First-principles data

Q: What does r2SCAN give for Oᵢ–Oᵢ in beta-Si₃N₄ (defect charge 0, N site with CN = 3, host d(N–Si) = 1.73–1.74 Å)?
A: The Bader charge of N (mean over 2 atoms 2.9 Å from the defect's centre) is -2.27 e, the Bader charge of N (mean over 2 atoms 3.1 Å from the defect's centre) is -2.30 e, the Bader charge of Si (one atom 3.2 Å from the defect's centre) is 3.08 e, the Bader charge of N (one atom 3.3 Å from the defect's centre) is -2.29 e, the Bader charge of N (one atom 3.5 Å from the defect's centre) is -2.32 e and the Bader charge of N (one atom 3.6 Å from the defect's centre) is -2.30 e.